r²SCAN+rVV10 run on hydroxylated w-ZnO(0001) with 5.6 bridging OH nm⁻², HfCl4 adsorbed on a full inhibitor layer of (dimethylamino)trimethylsilane (bound by SiMe3(NMe2) + H* → SiC3H9* + C2H7N; 2.8 per nm²), less one molecule per cell,, 1.44 nm² periodic slab model (remark: the polar slab has an unscreened field) finished: minimum interatomic distance between Cl of the adsorbed molecule and Zn of the substrate surface = 2.29 Å, minimum interatomic distance between Hf of the adsorbed molecule and O of the substrate surface = 2.03 Å, precursor Hf height above the top non-hydrogen atom of the undisturbed layer = -0.6 Å, net Bader charge of the adsorbed molecule = -0.14 e